Computed values

HISS run on model 3 of an O vacancy near the interface of SiO₂ on polar 4H-SiC faces, 4.4 Å into the amorphous SiO2 from interface 2, the C face, (000-1), of 4H-SiC against SiO2, at a site bonded to 2 Si (remark: one site in one model; a metastable level in HSE06; the same calculation in HSE06 missed its lab check) finished: transition level above valence band of 4H-SiC (+2/+1) = 0.85 eV